{"compound": "cubic Y2O3", "space_group": "Ia-3", "system": "F on O's site next to a vacancy of O, charge 0, spin 1/2, about C1 symmetry, nucleus: Y with 6 O at 2.26 to 2.34 Å, 3.75 Å from the atom with the most spin", "method": "r²SCAN on HSE06 geometries", "remark": "hardly checked against measurements for such a metal; the orbital term is left out, and may be large; the isotropic part lacks core polarization", "⁸⁹Y Fermi contact coupling a_iso [MHz]": -10.7, "A_dip(⁸⁹Y) (A∥ = A_iso + 2A_dip) [MHz]": -0.92}